DFT results

With PBE, we obtain for chalcopyrite zinc germanium diarsenide (+1% uniaxial strain along [001]) a lowest zone-centre optic mode frequency (negative when imaginary) of 66.51 1/cm.
With PBE+D3(BJ), we obtain for 1T-hafnium disulphide in P-3m1, no. 164 (+0.5% biaxial strain in the (0001) plane) a lowest zone-centre optic mode frequency (negative when imaginary) of 155.7 1/cm.
Calculations on macedonite (lead titanium oxide) (+2.4% biaxial strain in the (001) plane, other dimensions held) with PBEsol yield a lowest zone-centre optic mode frequency (negative when imaginary) of 77.35 1/cm, an average high-frequency dielectric constant of 6.974, a n_∞ (orientational average) of 2.641 and a n_e − n_o of -0.101. When unstrained PbTiO3 (P4mm) is measured, the electronic permittivity is 6.25. When unstrained PbTiO3 (tetragonal, P4mm) is measured, the refractive index is 2.75 (at 589 nm).
Calculations on MgZnO2 in Pmc2_1, no. 26 (+1% uniaxial strain along [100]) with rigid-ion Morse (force field) yield a lowest zone-centre optic mode frequency (negative when imaginary) of 99.12 1/cm.